calcium titanium selenide (Ca5Ti3Se11) (space group P1), without spin polarization
functional: r²SCAN
energy of formation: -1.75 eV per atom

nickel gold zirconium oxide (NiAu2ZrO4) (space group C2/c)
functional: r2SCAN+U
energy of formation: -1.72 eV per atom

Fe-Pt compound Fe2Pt (space group I41/amd)
functional: r²SCAN
energy of formation: -0.22 eV per atom

BiRuTaO7 (space group P21)
functional: r2SCAN+rVV10
energy of formation: -1.80 eV per atom

strontium manganese ruthenium oxide (Sr2MnRuO6) (space group P2/c)
functional: HSE06
energy of formation: -2.06 eV per atom

palladium zirconium oxide (PdZrO3) (space group P4/mmm)
functional: r²SCAN
energy of formation: -2.21 eV per atom

ZrN2O5 (space group P-1)
functional: r2SCAN+rVV10
energy of formation: -1.49 eV per atom

Cr3GeC (space group Cmcm)
functional: r²SCAN
energy of formation: -0.04 eV per atom

thulium beryllium silicide (Tm2BeSi3) (space group Fmmm)
functional: r²SCAN
energy of formation: -0.68 eV per atom

titanium iron aluminum carbide (Ti5Fe2AlC5) (space group P4/mmm)
functional: r²SCAN
energy of formation: -0.75 eV per atom

Mg15Mo4O21 (space group C2/m)
functional: r2SCAN+U
energy of formation: -2.74 eV per atom

CuAuGeSe3 (space group P-4)
functional: r2SCAN+rVV10
energy of formation: -0.18 eV per atom